Relaxed structures from a DFT study of Mg on Si's site next to Sc on Si's site in SiC (P63mc)

They can include metastable forms and reference structures, such as a clean host or a free molecule. Learned potentials proposed many of the starting structures, and made any amorphous part.

A periodic cell (C200MgScSi198, net moment 3 μB), relaxed in DD-r2SCAN (15.1% exact exchange):
400
Lattice="15.3472 0 0 -7.6736 13.291 0 0 0 20.0951" pbc="T T T"
Si 9.21 0.001 -0.001
Si 12.277 0.001 -0.002
Si -1.536 2.658 -0.002
Si 7.675 2.659 -0.002
Si 10.743 2.658 -0.001
Si -3.069 5.315 -0.001
Si 9.209 5.315 -0.002
C -0.001 0.001 1.882
C 3.07 0.001 1.881
C 6.14 0 1.882
C 9.21 0.001 1.883
C 12.278 0 1.883
C -1.535 2.658 1.883
C 1.532 2.66 1.876
C 4.607 2.661 1.874
C 7.675 2.659 1.882
C 10.744 2.658 1.884
C -3.069 5.315 1.883
C 0 5.314 1.879
C 3.07 5.316 1.879
C 6.14 5.316 1.88
C 9.209 5.315 1.882
C -4.604 7.974 1.882
C -1.533 7.97 1.876
C 1.537 7.973 1.876
C 4.605 7.974 1.879
C 7.672 7.97 1.874
C -6.14 10.632 1.881
C -3.067 10.632 1.881
C 0.005 10.634 1.876
C 3.071 10.634 1.879
C 6.135 10.634 1.876
Si 0 1.773 2.509
Si 3.07 1.781 2.493
Si 6.14 1.775 2.506
Si 9.209 1.772 2.511
Si 12.278 1.772 2.512
Si -1.534 4.43 2.51
Si 1.536 4.432 2.505
Si 4.605 4.432 2.506
Si 7.674 4.43 2.509
Si 10.744 4.43 2.511
Si -3.069 7.086 2.507
Si 0.005 7.086 2.502
Si 3.071 7.088 2.506
Si 6.138 7.087 2.506
Si 9.207 7.086 2.506
Si -4.603 9.745 2.505
Si -1.527 9.742 2.493
Si 1.54 9.744 2.502
Si 4.604 9.745 2.505
Si 7.666 9.742 2.493
Si -6.141 12.406 2.503
Si -3.067 12.404 2.505
Si 0.003 12.405 2.507
Si 3.07 12.405 2.51
Si 6.138 12.405 2.509
C 0.001 1.772 4.401
C 3.071 1.794 4.373
C 6.139 1.776 4.394
C 9.209 1.772 4.402
C 12.279 1.772 4.403
C -1.533 4.43 4.401
C 1.537 4.433 4.395
C 4.606 4.434 4.396
C 7.674 4.43 4.399
C 10.744 4.43 4.402
C -3.068 7.087 4.397
C 0.01 7.082 4.388
C 3.073 7.087 4.396
C 6.137 7.086 4.396
C 9.205 7.086 4.394
C -4.601 9.746 4.402
C -1.512 9.734 4.379
C 1.545 9.741 4.388
C 4.603 9.744 4.395
C 7.655 9.734 4.373
C -6.141 12.406 4.395
C -3.067 12.403 4.402
C 0.002 12.404 4.397
C 3.071 12.404 4.401
C 6.139 12.404 4.401
Si -0.001 0.001 5.022
Si 3.068 0.021 4.985
Si 6.143 0.008 5.014
Si 9.21 0 5.024
Si 12.277 0 5.024
Si -1.535 2.659 5.024
Si 1.535 2.665 5.015
Si 4.607 2.665 5.015
Si 7.675 2.66 5.021
Si 10.743 2.658 5.024
Si -3.068 5.315 5.024
Si 0.004 5.314 5.017
Si 3.071 5.317 5.019
Si 6.14 5.316 5.019
Si 9.207 5.315 5.021
Si -1.522 7.962 5.006
Si 1.54 7.972 5.017
Si 4.605 7.973 5.019
Si 7.67 7.969 5.015
Si 10.739 7.967 5.014
Si -3.047 10.62 4.995
Si 0.018 10.628 5.006
Si 3.073 10.631 5.017
Si 6.133 10.63 5.015
Si 9.189 10.624 4.985
C 3.067 0.215 6.823
C 9.02 10.528 6.823
C 6.147 0.018 6.89
C 9.212 0.001 6.909
C 12.276 0.001 6.908
C 15.343 0.003 6.911
C -1.536 2.659 6.908
C 1.527 2.684 6.9
C 4.613 2.682 6.902
C 7.677 2.663 6.904
C 10.743 2.658 6.908
C -3.069 5.313 6.909
C 0.008 5.313 6.9
C 3.072 5.319 6.904
C 6.137 5.318 6.903
C 9.206 5.311 6.904
C -1.497 7.939 6.879
C 1.544 7.969 6.901
C 4.604 7.971 6.904
C 7.657 7.955 6.902
C 10.731 7.959 6.89
C -2.834 10.497 6.858
C 0.05 10.618 6.879
C 3.077 10.628 6.9
C 6.113 10.626 6.9
Si 1.514 0.914 7.542
Si 4.625 0.908 7.543
Si 7.683 0.898 7.542
Si 10.744 0.889 7.539
Si 13.806 0.89 7.54
Si 9.21 3.543 7.538
Si 12.276 3.542 7.539
Si -0.006 3.55 7.539
Si 3.07 3.552 7.537
Si 6.149 3.551 7.54
Si -1.525 6.181 7.542
Si 1.539 6.201 7.536
Si 4.604 6.202 7.536
Si 7.673 6.19 7.54
Si 10.737 6.189 7.542
Si -3.051 8.757 7.536
Si 9.2 8.832 7.543
Si 0.012 8.854 7.531
Si 3.073 8.858 7.536
Si 6.133 8.856 7.537
Mg -4.589 11.51 7.465
Si 1.559 11.521 7.542
Si 4.596 11.521 7.539
Si 7.639 11.523 7.542
Si -1.436 11.555 7.536
C 1.508 0.928 9.428
C 4.607 0.891 9.432
C 7.695 0.925 9.429
C 10.747 0.889 9.427
C 13.807 0.889 9.428
C -0.002 3.544 9.427
C 3.071 3.549 9.428
C 6.142 3.55 9.428
C 9.21 3.544 9.427
C 12.277 3.539 9.427
C -1.511 6.163 9.428
C 1.538 6.201 9.426
C 4.605 6.202 9.426
C 7.67 6.197 9.428
C 10.72 6.164 9.429
C -3.067 8.626 9.35
C 0.001 8.86 9.42
C 3.073 8.859 9.426
C 6.136 8.857 9.428
C 9.205 8.856 9.432
C 1.58 11.518 9.428
C 4.603 11.52 9.427
C 7.624 11.522 9.428
C -1.33 11.634 9.35
C -4.857 11.665 9.516
Sc -3.077 10.637 9.943
Si 6.175 0.023 10.046
Si 9.215 0.003 10.048
Si 10.743 2.658 10.049
Si 12.278 5.309 10.048
Si -1.527 7.935 10.041
Si 10.741 7.932 10.046
Si 1.535 7.975 10.047
Si 0.038 10.646 10.041
Si 12.276 0.001 10.05
Si 15.336 0.006 10.053
Si 3.037 0.08 10.092
Si -1.536 2.66 10.05
Si 1.528 2.682 10.055
Si 4.608 2.667 10.053
Si 7.682 2.672 10.054
Si 0.009 5.305 10.053
Si 3.071 5.32 10.05
Si 6.136 5.318 10.052
Si 9.201 5.302 10.054
Si 4.602 7.971 10.05
Si 7.668 7.967 10.053
Si 3.084 10.63 10.053
Si 6.115 10.627 10.055
Si 9.123 10.621 10.092
C -0.001 0.001 11.935
C 6.139 0.004 11.935
C 9.208 0.001 11.933
C 12.277 0 11.933
C -1.535 2.659 11.933
C 1.534 2.666 11.939
C 4.604 2.663 11.937
C 7.673 2.663 11.937
C 10.742 2.659 11.933
C -3.07 5.316 11.933
C 0.002 5.317 11.936
C 3.069 5.318 11.934
C 6.137 5.317 11.935
C 9.204 5.314 11.937
C -1.535 7.974 11.931
C 1.534 7.975 11.932
C 4.602 7.974 11.934
C 7.669 7.972 11.937
C 10.74 7.972 11.935
C 0.001 10.633 11.931
C 3.07 10.631 11.936
C 6.132 10.63 11.939
C 3.067 0.022 11.967
C 9.188 10.623 11.967
C -3.079 10.638 12.085
Si 0 1.775 12.563
Si 3.069 1.787 12.581
Si 6.14 1.773 12.565
Si 9.207 1.773 12.561
Si 12.277 1.773 12.561
Si -1.535 4.432 12.561
Si 1.534 4.435 12.567
Si 4.604 4.434 12.564
Si 7.672 4.431 12.567
Si 10.742 4.431 12.561
Si -3.07 7.091 12.561
Si -0.003 7.091 12.562
Si 3.067 7.09 12.562
Si 6.136 7.087 12.564
Si 9.208 7.087 12.565
Si -4.602 9.747 12.588
Si 1.531 9.748 12.562
Si 4.599 9.745 12.567
Si 7.66 9.739 12.581
Si -1.544 9.752 12.576
Si -6.141 12.406 12.572
Si -3.069 12.403 12.588
Si -0.002 12.404 12.561
Si 3.067 12.404 12.561
Si 6.136 12.404 12.563
C 0 1.773 14.453
C 3.067 1.782 14.465
C 6.139 1.776 14.455
C 9.208 1.773 14.452
C 12.277 1.773 14.451
C -1.536 4.431 14.451
C 1.534 4.433 14.455
C 4.603 4.433 14.454
C 7.672 4.431 14.455
C 10.742 4.431 14.452
C -3.071 7.09 14.454
C 0 7.088 14.452
C 3.068 7.089 14.452
C 6.136 7.088 14.454
C 9.205 7.087 14.455
C -4.621 9.738 14.478
C -1.523 9.74 14.471
C 1.535 9.747 14.452
C 4.602 9.746 14.455
C 7.664 9.744 14.465
C -6.14 12.405 14.461
C -3.07 12.424 14.478
C -0.002 12.405 14.454
C 3.068 12.405 14.451
C 6.138 12.405 14.453
Si -0.001 0.001 15.075
Si 3.069 0.006 15.083
Si 6.139 0.005 15.081
Si 9.206 0 15.071
Si 12.276 0.001 15.071
Si -1.536 2.659 15.071
Si 1.532 2.662 15.077
Si 4.605 2.662 15.077
Si 7.673 2.659 15.073
Si 10.742 2.659 15.071
Si -3.071 5.318 15.071
Si -0.001 5.318 15.072
Si 3.069 5.318 15.073
Si 6.138 5.317 15.074
Si 9.207 5.316 15.073
Si -1.533 7.974 15.077
Si 1.533 7.976 15.071
Si 4.602 7.974 15.073
Si 7.671 7.972 15.077
Si 10.739 7.972 15.081
Si -3.071 10.634 15.065
Si 0.001 10.632 15.077
Si 3.067 10.633 15.072
Si 6.134 10.633 15.077
Si 9.203 10.63 15.083
C -0.002 0.001 16.959
C 3.066 0.003 16.965
C 6.142 0.003 16.963
C 9.209 0.001 16.956
C 12.277 0.001 16.955
C -1.536 2.659 16.955
C 1.532 2.66 16.959
C 4.605 2.66 16.959
C 7.674 2.659 16.957
C 10.743 2.658 16.956
C -3.07 5.316 16.956
C -0.001 5.317 16.956
C 3.069 5.317 16.956
C 6.138 5.317 16.957
C 9.208 5.316 16.957
C -1.535 7.972 16.961
C 1.534 7.975 16.955
C 4.603 7.975 16.956
C 7.673 7.973 16.959
C 10.742 7.971 16.963
C -3.07 10.633 16.957
C 0.002 10.635 16.961
C 3.069 10.634 16.956
C 6.136 10.634 16.959
C 9.204 10.634 16.965
Si 1.532 0.887 17.587
Si 4.604 0.887 17.586
Si 7.675 0.887 17.586
Si 10.742 0.887 17.583
Si 13.811 0.887 17.583
Si -0.002 3.545 17.583
Si 3.069 3.545 17.583
Si 6.14 3.545 17.583
Si 9.209 3.544 17.584
Si 12.277 3.544 17.583
Si -1.536 6.202 17.584
Si 1.534 6.203 17.582
Si 4.604 6.203 17.583
Si 7.674 6.201 17.583
Si 10.743 6.201 17.586
Si -3.07 8.861 17.583
Si -0.001 8.861 17.583
Si 3.068 8.862 17.582
Si 6.138 8.861 17.583
Si 9.208 8.86 17.586
Si -4.604 11.519 17.584
Si -1.536 11.519 17.583
Si 1.535 11.521 17.584
Si 4.602 11.52 17.583
Si 7.671 11.52 17.587
C 1.533 0.887 19.476
C 4.605 0.887 19.475
C 7.675 0.887 19.476
C 10.743 0.887 19.474
C 13.811 0.887 19.474
C -0.002 3.544 19.472
C 3.069 3.545 19.472
C 6.141 3.545 19.472
C 9.209 3.544 19.474
C 12.277 3.544 19.474
C -1.535 6.2 19.473
C 1.534 6.202 19.471
C 4.604 6.202 19.472
C 7.674 6.201 19.472
C 10.743 6.201 19.476
C -3.07 8.86 19.474
C 0 8.86 19.472
C 3.07 8.861 19.471
C 6.138 8.861 19.472
C 9.208 8.86 19.475
C -4.604 11.519 19.475
C -1.534 11.519 19.474
C 1.536 11.521 19.473
C 4.603 11.521 19.472
C 7.672 11.52 19.476
Si -0.002 0.001 20.093
Si 3.069 0 20.091
Si 6.14 0 20.092
Si 1.532 2.66 20.089
Si 4.606 2.66 20.088
Si -0.001 5.315 20.091
Si 3.069 5.317 20.09
Si 6.139 5.316 20.091
Si -4.604 7.974 20.092
Si -1.535 7.973 20.088
Si 1.536 7.974 20.089
Si 4.604 7.975 20.09
Si 7.673 7.972 20.088
Si -6.139 10.633 20.091
Si -3.069 10.633 20.09
Si 0.002 10.634 20.088
Si 3.07 10.634 20.091
Si 6.136 10.634 20.089

A periodic cell (C200MgScSi198, charge -1, net moment 2 μB), relaxed in DD-r2SCAN (15.1% exact exchange):
400
Lattice="15.3472 0 0 -7.6736 13.291 0 0 0 20.0951" pbc="T T T"
Si -0.001 0 0
Si 9.209 0 0
Si 12.277 0 0
Si -1.536 2.658 0
Si 7.675 2.658 -0.001
Si 10.743 2.658 0
Si -3.069 5.316 0
Si 9.209 5.315 0
Si -4.603 7.975 0.002
Si -6.138 10.632 0.002
Si -3.069 10.631 0.002
Si -4.603 13.289 0
Si -1.534 13.289 0.001
C -0.001 0 1.882
C 9.21 0 1.883
C 12.278 0 1.883
C -1.535 2.658 1.883
C 1.532 2.659 1.876
C 4.608 2.66 1.875
C 7.675 2.658 1.882
C 10.744 2.658 1.884
C -3.069 5.315 1.883
C 0.001 5.314 1.878
C 3.071 5.315 1.879
C 6.14 5.315 1.88
C 9.209 5.315 1.882
C -4.603 7.976 1.885
C -1.532 7.97 1.876
C 1.538 7.972 1.875
C 4.605 7.973 1.878
C 7.673 7.97 1.874
C -6.138 10.63 1.884
C -3.066 10.63 1.883
C 0.005 10.632 1.876
C 3.072 10.633 1.878
C 6.136 10.634 1.875
C -4.602 13.289 1.885
C -1.534 13.289 1.884
Si 0 1.771 2.511
Si 3.071 1.778 2.494
Si 6.14 1.772 2.508
Si 9.209 1.771 2.513
Si 12.278 1.771 2.513
Si -1.534 4.43 2.512
Si 1.536 4.431 2.507
Si 4.606 4.43 2.508
Si 7.675 4.43 2.511
Si 10.744 4.43 2.513
Si -3.068 7.088 2.512
Si 0.004 7.086 2.505
Si 3.071 7.087 2.508
Si 6.139 7.087 2.508
Si 9.208 7.088 2.51
Si -4.599 9.748 2.525
Si -1.527 9.742 2.508
Si 1.539 9.744 2.505
Si 4.604 9.745 2.508
Si 7.667 9.741 2.5
Si -6.141 12.402 2.51
Si -3.066 12.397 2.518
Si 0.002 12.403 2.512
Si 3.07 12.403 2.512
Si 6.139 12.403 2.512
C 0 1.772 4.401
C 3.071 1.794 4.375
C 6.14 1.775 4.395
C 9.209 1.771 4.402
C 12.278 1.771 4.403
C -1.533 4.43 4.401
C 1.537 4.431 4.394
C 4.606 4.432 4.397
C 7.675 4.43 4.399
C 10.744 4.43 4.402
C -3.067 7.088 4.398
C 0.011 7.081 4.388
C 3.074 7.085 4.396
C 6.137 7.084 4.396
C 9.205 7.087 4.395
C -1.515 9.736 4.381
C 1.547 9.74 4.388
C 4.603 9.743 4.394
C 7.655 9.735 4.372
C -4.598 9.751 4.415
C -6.143 12.403 4.397
C -3.065 12.396 4.41
C 0.003 12.403 4.398
C 3.071 12.403 4.401
C 6.139 12.403 4.402
Si 0 -0.001 5.026
Si 3.069 0.013 4.976
Si 6.141 0.003 5.02
Si -1.535 2.659 5.025
Si 1.533 2.664 5.016
Si 4.609 2.662 5.016
Si 7.675 2.659 5.022
Si 10.743 2.659 5.025
Si -3.068 5.32 5.026
Si 0.004 5.316 5.019
Si 3.072 5.316 5.02
Si 6.141 5.316 5.02
Si 9.208 5.318 5.023
Si -1.52 7.967 5.013
Si 1.541 7.971 5.017
Si 4.606 7.972 5.02
Si 7.67 7.972 5.02
Si 10.74 7.976 5.022
Si 0.016 10.623 5.014
Si 3.073 10.628 5.021
Si 6.134 10.626 5.021
Si 9.185 10.619 5.019
Si 1.535 13.288 5.026
Si 4.604 13.289 5.025
Si -3.037 10.613 5.067
C 3.061 0.262 6.813
C 9.03 10.556 6.84
C 6.15 0.01 6.892
C 9.214 0 6.909
C 12.274 0 6.908
C 15.337 0.001 6.912
C 1.524 2.686 6.9
C 4.613 2.679 6.903
C 7.678 2.661 6.905
C 10.743 2.659 6.908
C 13.809 2.66 6.909
C -3.069 5.316 6.909
C 0.009 5.31 6.901
C 3.073 5.316 6.904
C 6.138 5.315 6.904
C 9.207 5.314 6.904
C -1.497 7.933 6.883
C 1.547 7.967 6.901
C 4.604 7.97 6.903
C 7.659 7.954 6.905
C 10.735 7.971 6.892
C -2.893 10.546 6.909
C 0.063 10.623 6.883
C 3.078 10.629 6.902
C 6.102 10.631 6.903
Si 1.498 0.92 7.545
Si 4.638 0.903 7.547
Si 7.681 0.89 7.539
Si 10.743 0.888 7.538
Si 13.804 0.888 7.538
Si 3.07 3.55 7.537
Si 9.21 3.547 7.537
Si 12.275 3.547 7.538
Si -0.008 3.554 7.537
Si 6.15 3.551 7.539
Si -1.522 6.19 7.536
Si 1.538 6.201 7.533
Si 4.605 6.202 7.534
Si 7.673 6.196 7.536
Si 10.74 6.206 7.538
Si -3.034 8.807 7.512
Si 0.01 8.856 7.524
Si 3.073 8.859 7.533
Si 6.135 8.859 7.533
Si 9.197 8.863 7.528
Mg -4.606 11.517 7.452
Si -1.457 11.514 7.513
Si 1.557 11.513 7.536
Si 4.594 11.516 7.535
Si 7.643 11.503 7.529
C -3.063 8.632 9.344
C -1.33 11.629 9.345
C 1.501 0.934 9.429
C 4.606 0.888 9.435
C 7.695 0.924 9.428
C 10.746 0.89 9.427
C 13.804 0.891 9.428
C -0.004 3.547 9.427
C 3.071 3.548 9.428
C 6.141 3.549 9.428
C 9.209 3.545 9.426
C 12.276 3.541 9.427
C -1.511 6.165 9.427
C 1.539 6.2 9.425
C 4.605 6.202 9.426
C 7.67 6.199 9.428
C 10.721 6.168 9.427
C 0.004 8.859 9.418
C 3.074 8.858 9.425
C 6.135 8.857 9.427
C 9.206 8.861 9.43
C 1.581 11.518 9.427
C 4.601 11.521 9.427
C 7.618 11.522 9.426
C -4.899 11.695 9.502
Sc -3.111 10.657 9.877
Si 6.176 0.012 10.04
Si 9.214 0.001 10.044
Si 12.274 0 10.047
Si 15.333 0.002 10.049
Si 10.742 2.659 10.047
Si 13.809 2.66 10.048
Si -3.069 5.314 10.043
Si 3.071 5.32 10.048
Si 6.138 5.319 10.049
Si 9.202 5.306 10.049
Si -1.531 7.942 10.034
Si 10.746 7.941 10.035
Si 1.533 7.976 10.043
Si 4.603 7.972 10.047
Si 7.673 7.972 10.048
Si 0.033 10.646 10.035
Si 3.029 0.082 10.097
Si 1.525 2.684 10.055
Si 4.608 2.664 10.052
Si 7.683 2.67 10.051
Si 0.007 5.309 10.05
Si 3.082 10.631 10.05
Si 6.115 10.628 10.052
Si 9.122 10.624 10.092
C 6.14 0.004 11.933
C 9.208 0.001 11.931
C 12.276 0 11.933
C 15.344 0.001 11.934
C -1.536 2.66 11.933
C 1.533 2.668 11.94
C 4.604 2.664 11.938
C 7.673 2.663 11.936
C 10.742 2.659 11.932
C -3.071 5.317 11.931
C 0.002 5.318 11.936
C 3.069 5.319 11.934
C 6.137 5.318 11.934
C 9.204 5.315 11.935
C -1.535 7.975 11.928
C 1.533 7.975 11.931
C 4.602 7.974 11.934
C 7.669 7.973 11.936
C 10.74 7.973 11.931
C 0.001 10.634 11.929
C 3.069 10.63 11.936
C 6.13 10.629 11.939
C 3.066 0.03 11.971
C 9.183 10.623 11.969
C -3.083 10.641 12.053
Si -0.001 1.775 12.561
Si 3.069 1.789 12.582
Si 6.139 1.771 12.561
Si 9.207 1.772 12.559
Si 12.276 1.773 12.559
Si -1.536 4.434 12.558
Si 1.532 4.437 12.566
Si 4.604 4.434 12.563
Si 7.673 4.432 12.564
Si 10.742 4.433 12.558
Si -3.071 7.094 12.555
Si -0.006 7.094 12.558
Si 3.066 7.091 12.559
Si 6.137 7.088 12.562
Si 9.21 7.09 12.56
Si 1.528 9.749 12.558
Si 4.598 9.745 12.565
Si 7.66 9.74 12.58
Si -4.601 9.75 12.575
Si -1.552 9.757 12.56
Si -6.142 12.406 12.569
Si -3.07 12.4 12.576
Si -0.004 12.403 12.557
Si 3.066 12.404 12.559
Si 6.136 12.403 12.561
C -0.001 1.774 14.453
C 3.067 1.784 14.467
C 6.138 1.776 14.454
C 9.207 1.773 14.451
C 12.277 1.773 14.45
C -1.536 4.432 14.451
C 1.533 4.434 14.455
C 4.603 4.433 14.453
C 7.672 4.431 14.454
C 10.742 4.431 14.45
C -3.071 7.091 14.451
C -0.001 7.089 14.451
C 3.068 7.089 14.451
C 6.136 7.088 14.453
C 9.205 7.087 14.453
C -4.62 9.74 14.472
C -1.526 9.742 14.463
C 1.534 9.747 14.451
C 4.601 9.746 14.455
C 7.663 9.743 14.466
C -6.141 12.406 14.461
C -3.071 12.423 14.473
C -0.002 12.406 14.452
C 3.068 12.405 14.451
C 6.137 12.405 14.453
Si -0.001 0 15.074
Si 3.069 0.006 15.08
Si 6.137 0.004 15.077
Si 9.205 0 15.07
Si 12.276 0.001 15.07
Si -1.537 2.66 15.07
Si 1.532 2.663 15.077
Si 4.605 2.662 15.077
Si 7.673 2.659 15.071
Si 10.742 2.659 15.07
Si -3.071 5.32 15.069
Si -0.002 5.32 15.07
Si 3.068 5.319 15.072
Si 6.138 5.317 15.072
Si 9.207 5.317 15.071
Si -1.535 7.977 15.072
Si 1.532 7.976 15.069
Si 4.602 7.974 15.072
Si 7.671 7.972 15.076
Si 10.739 7.974 15.076
Si -3.071 10.634 15.061
Si -0.002 10.631 15.073
Si 3.066 10.633 15.07
Si 6.134 10.633 15.077
Si 9.203 10.63 15.079
C 3.066 0.002 16.964
C 6.141 0.002 16.962
C 9.208 0.001 16.956
C 12.276 0.001 16.955
C 15.345 0.001 16.959
C 1.532 2.66 16.96
C 4.605 2.659 16.96
C 7.674 2.658 16.956
C 10.743 2.658 16.955
C 13.811 2.659 16.955
C -3.071 5.316 16.955
C -0.002 5.317 16.955
C 3.069 5.317 16.956
C 6.138 5.316 16.956
C 9.208 5.316 16.956
C -1.536 7.973 16.958
C 1.534 7.975 16.954
C 4.603 7.974 16.956
C 7.673 7.973 16.959
C 10.742 7.972 16.961
C -3.071 10.633 16.955
C 0.001 10.635 16.958
C 3.068 10.634 16.955
C 6.136 10.634 16.959
C 9.204 10.634 16.963
Si 1.533 0.886 17.587
Si 4.604 0.886 17.586
Si 7.674 0.886 17.586
Si 10.742 0.887 17.583
Si 13.811 0.887 17.584
Si -0.003 3.546 17.583
Si 3.069 3.545 17.584
Si 6.14 3.545 17.584
Si 9.208 3.544 17.583
Si 12.277 3.545 17.583
Si -1.537 6.203 17.583
Si 1.533 6.203 17.582
Si 4.604 6.203 17.583
Si 7.674 6.201 17.584
Si 10.743 6.202 17.586
Si -3.07 8.862 17.583
Si -0.002 8.861 17.582
Si 3.068 8.861 17.582
Si 6.138 8.861 17.584
Si 9.208 8.86 17.586
Si -4.604 11.518 17.585
Si -1.537 11.518 17.583
Si 1.534 11.52 17.583
Si 4.602 11.52 17.583
Si 7.672 11.52 17.587
C 1.534 0.885 19.476
C 4.605 0.886 19.475
C 7.674 0.886 19.476
C 10.743 0.887 19.473
C 13.811 0.886 19.474
C -0.002 3.544 19.472
C 3.069 3.544 19.472
C 6.141 3.544 19.472
C 9.209 3.544 19.473
C 12.277 3.544 19.473
C -1.535 6.2 19.472
C 1.534 6.201 19.471
C 4.605 6.202 19.472
C 7.674 6.2 19.472
C 10.743 6.202 19.476
C -3.069 8.86 19.474
C 0 8.86 19.471
C 3.07 8.861 19.471
C 6.138 8.861 19.472
C 9.208 8.86 19.475
C -4.604 11.518 19.475
C -1.535 11.518 19.474
C 1.536 11.52 19.472
C 4.603 11.521 19.471
C 7.673 11.519 19.476
Si 1.532 2.658 20.09
Si 4.606 2.658 20.09
Si -0.001 5.315 20.092
Si 3.069 5.316 20.091
Si 6.14 5.316 20.093
Si -1.535 7.973 20.092
Si 1.535 7.974 20.09
Si 4.604 7.974 20.092
Si 7.674 7.972 20.091
Si 0.001 10.633 20.092
Si 3.07 10.634 20.092
Si 6.137 10.634 20.091
